Simulation summary

crystal  space group  case  method  remark  result
amorphous ternary oxide containing gallium and zinc in a mole ratio of 5 to 1  -  O atom (bonded to 3 Ga at 1.82 to 1.97 Å), undefected host, quenched structure no. 4  DFT-r2SCAN  such values missed their lab check; a learned potential made the glass  electric quadrupole coupling constant C_Q of the O-17 nucleus 4.78 MHz; EFG asymmetry parameter η 0.75
Si$_{3}$H$_{8}$* → SiH$_{3}$SiH$_{2}$* + SiH$_{3}$* on Si-terminated CoSi$_{2}$(111) with 1.8 PF$_{3}$ nm⁻² preadsorbed  -  periodic surface cell of 1.12 square nanometres  RPBE//rev-vdW-DF2  not checked against measurements; an adsorbed state may be short-lived  Δ$_{r}$E for separately adsorbed species -1.04 eV
the gas-phase dissociative ionization e⁻ + WHEt5 → WEt5 + H⁺ + 2 e⁻  -  -  r²SCAN-D4//ωB97X-D3(BJ)  not checked against measurements  minimum energy thermochemically required for the reaction at 0 K 15.75 eV
IrAl  Pm$\bar{3}$m  Cr diffusion via vacancies, substituting for Al, as a complex with a vacant Al site  DFT-r2SCAN  -  Bader charge of Cr in the lowest-energy configuration 1.05 e; m_Cr, lowest-energy state 2.88 μB; defect-induced volume change upon relaxation, lowest-energy state -6.1 Å³; shortest Cr-Ir distance in the lowest-energy state 2.59 Å; shortest Cr-Al distance in the lowest-energy state 2.96 Å
wurtzite ZnO  P63mc  Ag on Zn's site next to N on O's site, charge +3, spin 1/2, about Cs symmetry, nucleus: O with 4 Zn at 1.98 to 2.01 Å, 4.82 Å from the atom with the most spin  DD-PBE0 on HSE06 geometries  -  ¹⁷O Fermi contact term 6.20 MHz; uniaxial hyperfine constant b of the oxygen-17 nucleus (A∥ = a + 2b) 2.24 MHz; ¹⁷O C$_{Q}$ 0.99 MHz; N↑ − N↓ in the atom's Voronoi cell -0.014 electrons
first transition state in the aqueous cleavage of the Si-O bond of SiF3-OHf(OH)3 (a cluster model of a silicate of Hf) by HF  -  3 further explicit waters, etchant at 1 mol/L, associative path; at this point: Si-F forms  ωB97M-V/SMD//B3LYP-D4  -  Si-O Wiberg bond order (bond to the leaving group) 0.86; IAO atomic charge at the Si centre 2.06 e; net atomic charge of the leaving O from IAO population analysis -0.95 e; Si-F Wiberg bond order (forming bond) 0.16
the reaction SiH4* → SiH3* + H* on Si-terminated MnP-type RhSi(011) (axes b < a < c) precovered with 8.8 Cl per nm²  -  1.58 nm² cell  harmonic transition-state theory on RPBE//rev-vdW-DF2  the saddle is mainly another motion than the bond's breaking  log10 of the backward rate constant in site⁻¹ s⁻¹ at 300 °C and unit coverages 1.6
free-standing (101) slab of tetragonal (P42/nmc) Hf$_{0.5}$Zr$_{0.5}$O$_{2}$ with 5 cation layers  -  indexed with a = 3.6 Å, b = 3.6 Å, c = 5.2 Å, Hf and Zr on alternating planes, each surface with 1 × (2 Cl in place of one O) per 45 Å²  r²SCAN+rVV10  not checked against measurements; the bare film is only metastable  substitution energy per O replaced with 2 Cl, relative to the clean slab, with HCl as reactant and H$_{2}$O as by-product (negative if exothermic) -2.262 eV; ionisation energy minus that of the adsorbate-free film (taken from the bulk valence band edge, mean of both sides) 1.09 eV
polar orthorhombic (Pca21) HfO2 with C on 1.56% of the anion sites and compensating vacancies on 1.56% of the O sites  -  stress-free, Hf32CO62 cell, uniform polarization reversal with the polar and spacer layers swapping roles  DFT-r2SCAN  not checked against measurements; another path to the same state is lower  ΔE$_{sw}$ (switching barrier) 68.3 meV per formula unit
4H-SiC  P63mc  P on C's site next to Ti on Si's site, in its lowest form at each charge  DD-r²SCAN  not checked against measurements  lowest principal value of the defect elastic dipole, q = +1, Fermi energy at the valence-band maximum (expansion positive) 7.1 eV; median eigenvalue of P$_{ij}$ for q = +1 and E$_{F}$ = E$_{v}$ (positive = lattice expansion) 30.1 eV; largest elastic dipole eigenvalue at charge +1, Fermi energy at the valence-band maximum (positive if the lattice expands) 30.1 eV
SiH$_{3}$Cl* scission to SiH$_{3}$* + Cl* on Si-terminated IrSi (011) (axis convention b < a < c) precovered by 7.6 Si nm⁻²  -  periodic surface cell of 1.57 square nanometres  harmonic transition-state theory on optB88-vdW//rev-vdW-DF2  the same calculation in rev-vdW-DF2 missed its lab check on clean surfaces' barriers; the surface itself rearranges  log10 of the backward rate constant in site⁻¹ s⁻¹ at 300 °C and unit coverages -0.6
HfCp(NMe2)3 adsorbed on bare TiN(111), ending in Ti  -  coverage 0.68 per nm², intact  rev-vdW-DF2  the same calculation in r2SCAN+rVV10 missed its lab check; the program warned about an electronic state; partly dissociated, with a bond stretched by over 18%; may include a change of the slab's magnetic state; at best metastable, as a reacted form is lower in r2SCAN+rVV10  energy of adsorption, negative when adsorption is favorable -4.98 eV